{"formula": "S7 Y5(010) surface", "sg": "C2/m", "case": "terminated by S7 Y5 over S7 Y5", "xc": "r2SCAN meta-GGA", "work function Φ [eV]": 3.41}
{"formula": "Ba2CaCu2HgO6", "sg": "P4/mmm", "case": "(001) surface, ending in O over Ba", "xc": "r2SCAN meta-GGA", "work function Φ [eV]": 3.01}
{"formula": "telluropalladinite (Pd9Te4)", "case": "(001) facet, terminated by Pd over Pd and Pd", "xc": "r2SCAN meta-GGA", "work function Φ [eV]": 4.83}
{"formula": "B2 Ir3(011) surface", "sg": "Imma", "case": "terminated by Ir over IrB", "xc": "r2SCAN meta-GGA", "work function Φ [eV]": 5.08}
{"formula": "Ir2 La3 Ni1 Zn3(10-10) surface", "sg": "P-62m", "case": "terminated by half a plane of Zn over LaNiZn", "xc": "r2SCAN meta-GGA", "work function Φ [eV]": 3.15}
{"formula": "C36 HfZn2(10-11) surface", "case": "terminated by Zn over HfZn2", "xc": "r2SCAN meta-GGA", "work function Φ [eV]": 4.32}
{"formula": "niobium triselenide(100) surface", "sg": "P21/m", "case": "terminated by Se over Se, Nb, Se, Se and Se", "xc": "r²SCAN+rVV10", "work function Φ [eV]": 5.46}
{"formula": "Au1 In1 Pr1(11-21) surface", "sg": "P-62m", "case": "terminated by half a plane of AuIn over Pr", "xc": "r2SCAN meta-GGA", "work function Φ [eV]": 3.64}
{"formula": "C2 Si1 Ta3(0001) surface", "sg": "P63/mmc", "case": "terminated by Ta over C", "xc": "r2SCAN meta-GGA", "work function Φ [eV]": 4.83}
{"formula": "Hf1 N4 Ti3(210) surface", "sg": "Pm-3m", "case": "terminated by HfTiN2 over Ti2N2", "xc": "r2SCAN meta-GGA", "work function Φ [eV]": 2.53}
{"formula": "Pt2 Si3(10-10) surface", "sg": "P63/mmc", "case": "terminated by half a plane of Si over PtSi", "xc": "r2SCAN meta-GGA", "work function Φ [eV]": 4.93}
{"formula": "Co1 Ir1 Ni1 Ti1(001) surface", "sg": "Pmmm", "case": "terminated by CoNi over TiIr", "xc": "r2SCAN meta-GGA", "work function Φ [eV]": 4.22}
{"formula": "Nb7 Se12(001) surface", "sg": "C2/m", "case": "terminated by 3 Se over 3 Nb, 3 Se and Nb", "xc": "r²SCAN+rVV10", "work function Φ [eV]": 5.74}
{"formula": "B2 Gd1 Rh3(0001) surface", "sg": "P6/mmm", "case": "terminated by GdB2 over 3 Rh", "xc": "r2SCAN meta-GGA", "work function Φ [eV]": 2.86}
{"formula": "SrFe2OS2", "sg": "Pmmn", "case": "(031) surface, ending in half a plane of O over 2 S", "xc": "r2SCAN meta-GGA", "work function Φ [eV]": 4.28}
{"formula": "C1 La2 Si2 W2(20-1) surface", "sg": "C2/m", "case": "terminated by C over La", "xc": "r2SCAN meta-GGA", "work function Φ [eV]": 3.08}